Simulation summary

[DFT-HSE06] C14H14Zr in Cc, no. 9: computed minimum direct band gap = 4.31 eV, computed electronic band gap Eg with SOC included = 4.30 eV
[DFT-r2SCAN] Ba2Pt4In3Bi in P-4m2, no. 115: formation enthalpy = -0.77 eV atom⁻¹
[r²SCAN+U] Ba3MnTi2O9 in P-3m1, no. 164: main component Vzz of the EFG tensor at Mn = 0.04 ×10²¹ V/m², quadrupole asymmetry parameter for manganese = 0.64, abs(CQ) for Mn = 0.321 MHz, Mn NQR frequency ν_NQR (highest line) = 0.090 MHz, main component Vzz of the EFG tensor at Ti = -0.04 ×10²¹ V/m², quadrupole asymmetry parameter for titanium = 0.04
[DFT-r2SCAN] SrPdIn in P-62m, no. 189: C11 = 77.4 GPa, C12 = 42.8 GPa, C13 = 52.6 GPa, C33 = 71.8 GPa, C44 = 32.3 GPa
[DFT-r2SCAN] Mg2RuIr5B2 in P4/mbm, no. 127: Ru 4d orbital occupancy per atom = 7.0, occupied Ru 4d band centre relative to EF = -3.67 eV, Ir 5d orbital occupancy per atom = 8.0, occupied Ir 5d band centre relative to EF = -3.62 eV, B 2p orbital occupancy per atom = 2.7, occupied B 2p band centre relative to EF = -5.65 eV
[DFT-r2SCAN] Ca2AuGa5 in Cmcm, no. 63: free-carrier plasma frequency = 3.83 eV, Fermi-surface rms average of vF = 5.89 ×10⁵ m/s, ρ0 × λ = 21.1 ×10⁻¹⁶ Ω m², lowest plasma frequency ωp = 2.90 eV, ħω_p (max) = 4.62 eV, product of resistivity and electron mean free path along the most favourable axis = 14.5 ×10⁻¹⁶ Ω m²
[r²SCAN+rVV10] YbPb2P2 in R-3m, no. 166: product of resistivity and electron mean free path along the least favourable axis = 127 ×10⁻¹⁶ Ω m²
[r²SCAN+U] Sr2MnFeO6 in Fm-3m, no. 225: free-carrier plasma frequency = 3.25 eV, Fermi-surface rms average of vF = 3.80 ×10⁵ m/s, ρ0 × λ = 20.6 ×10⁻¹⁶ Ω m², transport spin polarisation = 71 %
[DFT-r2SCAN] Pd4Au3Ga in I4/mmm, no. 139 (remark: metallic, and in good metals electrons carry most of the heat): K/G = 4.18, longitudinal elastic wave velocity (vl) = 3.92 km s⁻¹, shear wave velocity = 1.67 km s⁻¹, Debye velocity = 1.89 km s⁻¹, ΘD = 224 K, κ_min = 0.64 W/mK
[r²SCAN+rVV10] Sr2AlGeAs in P21/m, no. 11: electron m* (∥ b) = 0.32 mₑ, me* (22° from [101]) = 0.43 mₑ, me* (9° from [10−1]) = 1.3 mₑ
[DFT-r2SCAN] NiIr3 in I4/mmm, no. 139: computed electronic band gap Eg with SOC included = 0.00 eV
[DFT-r2SCAN] La3Mg2 in I4/mmm, no. 139: shortest La–Mg distance = 3.43 Å